gaseous Ir(iPr-amd)(C2H4)⁺, doublet, cation of: (N,N'-diisopropylacetamidinato)(ethylene)iridium
functional: ωB97X-D3(BJ)
Hirshfeld charge on Ir: 0.36 e
Hirshfeld charge on the N,N'-diisopropylacetamidinato ligand: 0.53 e
Hirshfeld charge of the ethene ligand: 0.11 e
Hirshfeld ρ<sub>s</sub>(Ir): 0.67
Hirshfeld spin population on the N,N'-diisopropylacetamidinato ligand: 0.33
Hirshfeld spin population on the coordinated ethylene: 0.00